First-principles data

formula	space group	system	functional	remark	result
HCl* + O* -> OH* + Cl* step on the Ir(111) slab	-	-	harmonic transition-state theory on RPBE//rev-vdW-DF2	-	common logarithm of the rate constant of the forward reaction in s⁻¹ per site, at 200 °C and unit coverages 10.0; common logarithm of the rate constant of the forward reaction in s⁻¹ per site, at 300 °C and unit coverages 10.2; common logarithm of the rate constant of the forward reaction in s⁻¹ per site, at 400 °C and unit coverages 10.3; lg(k_rev/s⁻¹) at 300 °C, site-normalised, unit coverages 5.9
the Pd vacancy on Pd-terminated Fe2P-type Pd2Si(11-20)	-	ideal cut, lowest-energy termination	DFT (PBEsol)	the same calculation in r2SCAN missed its lab check on pure metals' adatoms; this ideal face wouldn't be stable in equilibrium; the crystal distorts easily, so it may depend on the cell	Em∥, migration barrier in the [001] direction 1.39 eV
α-quartz silica	P3_221, trigonal	B_Si–C_O pair, charge +1, C1 symmetry, local vibrational mode: the 2nd highest of 4	r2SCAN meta-GGA	its lab check passed, but had no case like this	change in harmonic wavenumber when the defect's boron-11 atom is replaced by boron-10 46.5 cm^-1
antiperovskite Ca3AuN	-	r2SCAN structure	r²SCAN + Boltzmann transport with a constant relaxation time	this method missed its lab check on Hall coefficients for a constant mean free path; the mean Hall coefficient's sign depends on the scattering that is assumed	295 K ordinary Hall coeff. (low field, − for electrons, + for holes) 0.964 ×10⁻¹⁰ m³/C
atomic O on the Al-terminated θ-CuAl2(001) surface	-	the most weakly bound atom of an adsorbed layer of 5.5 O atoms/nm² (4 per cell), with the others left on the surface, most stable site	rev-vdW-DF2	-	maximal host-lattice displacement u_max produced jointly by all O atoms in the cell 0.63 Å; total host strain energy E_strain from all O atoms in the cell 0.72 eV
O vacancy holding two H in amorphous In-Ga oxide (In:Ga = 1:2)	-	mean over sites, Fermi level at the conduction band minimum, against ½O2 and ½H2	DD-PBE0	a learned potential made the glass; not checked against measurements	defect formation energy E^f[X^q] for q = +2 4.00 eV; defect formation energy E^f[X^q] for q = 0 3.88 eV
hcp Ru(0001) roughened by 0.75 monolayer of its own atoms on random lattice sites	-	mean of 2 samples, 101 Å² surface cell	LAK + Boltzmann transport	the same calculation in r2SCAN missed its lab check	diffusivity of surface scattering, 1 - p (0 if perfectly specular) 0.727; resistivity size-effect coefficient per surface, Δρ × t, thick-film limit 5.21 μΩ cm nm
dissociative ionization of gaseous CF3CH=CF2 to CF2CHCF2⁺ + F + 2e⁻ by electron impact	-	parent molecule: 1,1,3,3,3-pentafluoropropene	r²SCAN-D4//ωB97X-D3(BJ)	-	minimum energy thermochemically required for the reaction at 0 K 12.24 eV
beta-Si3N4	P63/m	Zr on Si's site, neutral, averaged over directions	PBEsol (partly with r²SCAN force constants) + T-matrix and Boltzmann transport	the same calculation in r2SCAN missed its lab check; may not be converged in the phonon mesh; rough, as it's largely extrapolated to long waves; this method makes the pure crystal's conductivity far too high	lattice thermal conductivity at 300 K for a defect concentration of 1 × 10²¹ cm⁻³ 19.9 W/(m K)
3C-SiC	F-43m	Y on C's site	r2SCAN meta-GGA	-	Bader charge of the Y atom in charge state +4 1.69 e; Bader charge of the Y atom in charge state +3 1.61 e; Bader charge of the Y atom in charge state +2 1.53 e; Bader charge of the Y atom in charge state 0 1.42 e
Fe(CN)2(H2O)4(aq) + CN⁻ = Fe(CN)3(H2O)3⁻ + H2O	-	ligand, in any protonation state: cyanide	ωB97M-V/SMD//B3LYP-D4 with 12 explicit outer waters	this method missed its lab check; the method's mean absolute error on like measurements is 1.8 log units; a species may have a lower form	log10 of the stability constant at 25 °C 3.7; ΔG° of reaction at 25 °C -21.1 kJ/mol
N2 on MnP-type RhSi(011), Si-terminated, in the b < a < c axis setting	-	-	detailed balance with unit sticking on r²SCAN+rVV10//rev-vdW-DF2	the same calculation in rev-vdW-DF2 missed its lab check on binding energies	lg(k_des/s⁻¹) at T = 200 °C 12.0; lg(k_des/s⁻¹) at T = 300 °C 12.1; lg(k_des/s⁻¹) at T = 400 °C 12.1
clean NiAl(110)	-	reacted MoOCl4 (split into Cl3MoO (on Al and Ni) and Cl (on Al and Ni)), coverage 1.08 per nm²	r²SCAN on r²SCAN+rVV10 geometries	other products may be lower	work function after adsorption 4.86 eV
gaseous MgEtCl	-	name: chloro(ethyl)magnesium	PBE0-D3(BJ)//ωB97X-D3(BJ)	not checked against measurements	IP_vert 9.08 eV; adiabatic ionization potential 8.40 eV; adiabatic electron affinity (EA_a) 0.63 eV; vertical photodetachment energy of the anion 1.18 eV
amorphous-phase MgSiO3	-	reaction Si-O + HF → Si-F + H-O of one molecule with one Si-O bond, at one 1.62 Å bond picked as typical, with the attacked Si bonded to 4 O, and the leaving O to 1 Si and 2 Mg at angles of 98° and 130° to the bond	r²SCAN+rVV10	a learned potential made the glass; other bonds change too; the highest of 2 saddles; rough, as the saddle's unstable mode wasn't resolved	zero-point energy correction to the transition-state energy relative to the free gas and the empty glass 0.12 eV
breaking of the silicon–silicon bond in Si(GeH3)2(OH)-SiH3 (a molecular model of SiGe) by the OH⁻ ion in water	-	3 further explicit waters, etchant at 1 mol/L, associative path	PBE0-D3(BJ)/SMD//B3LYP-D4	this method missed its lab check	ΔG(separated reactants → product complex) at 25 °C -76.7 kJ/mol
CoCp(CO)2 adsorbed on TiN(111), with a full layer of O in the places of the next N, and H on one O in three	-	coverage 1.08 per nm², intact	r²SCAN+rVV10	an idealized termination	net QTAIM charge of the adsorbate 0.06 e; work function shift upon adsorption -0.51 eV
NH3 adsorbed on Si-terminated HfSi(210) (axes b < c < a)	-	-	detailed balance with unit sticking on r²SCAN+rVV10//rev-vdW-DF2	the same calculation in rev-vdW-DF2 missed its lab check on binding energies	lg(k_des/s⁻¹) at T = 200 °C 1.0; lg(k_des/s⁻¹) at T = 300 °C 3.4; lg(k_des/s⁻¹) at T = 400 °C 5.1
cubic carbon	Fd-3m, cubic	point defect Ti_i, with the pure elements as reservoirs	rev-vdW-DF2 with HSE06 band edges	a lower state may be missing; not converged with the cell's size; not checked against measurements	defect formation energy at mid-gap 16.59 eV; stable charge state q at midgap EF 0.00 e
gas-phase reaction In(SiH3)Cl2 → In(SiH3)Cl + Cl	-	-	a collision-limit estimate on r²SCAN-D4//PBE0-D3(BJ)	not checked against measurements	upper-bound log10 k(p→∞) at 200 °C, with k in s⁻¹ -24.0; upper-bound log10 k(p→∞) at 300 °C, with k in s⁻¹ -16.7; upper-bound log10 k(p→∞) at 400 °C, with k in s⁻¹ -11.6
cubic hafnium carbide	Fm-3m, cubic	-	PBEsol on r²SCAN geometries	-	enthalpy of formation (against diamond) -1.00 eV/atom
Ga-Zn-O in the amorphous phase (Ga:Zn at. ratio 1:5)	-	Ga atom (neighbours O at 1.84, 1.85 and 1.87 Å; nearest metal Zn at 2.91 Å; 1.74 Å from the defect) with the most spin in its sphere at an O vacancy (charge +1; the missing O was bonded to 1 Ga and 3 Zn; nearest metals Ga at 1.7 Å, Zn at 1.9 Å, Zn at 2.5 Å, Zn at 2.7 Å and Ga at 3.2 Å)	HSE06 on r²SCAN geometries	not checked against measurements; a learned potential made the glass; this method's Ga and In couplings were 30 to 70% too small in two measured radicals; the isotropic part lacks core polarization; this form is never the stable one in HSE06	⁶⁹Ga isotropic hyperfine coupling constant 2111 MHz; gallium-69 principal hyperfine value of least magnitude 2037 MHz; ⁶⁹Ga HFC tensor principal value of intermediate magnitude 2038 MHz; largest-magnitude principal value of the ⁶⁹Ga hyperfine tensor 2258 MHz
adsorbed N2 on amorphous InGaZnO4 at an OH coverage of 6.9 groups per nm²	-	coverage 0.86 per nm², intact	r²SCAN+rVV10	not checked against measurements; one small patch, and a learned potential made the glass; the surface is metastable, as it has a lower form	adsorption energy E_ads (negative = exothermic) -0.23 eV
cleavage of the WF4(AsH3)–O bond in gas-phase WOF4(AsH3)	-	-	B2GP-PLYP-D3(BJ)//ωB97X-D3(BJ)	not checked against measurements	bond dissociation energy D_0 7.43 eV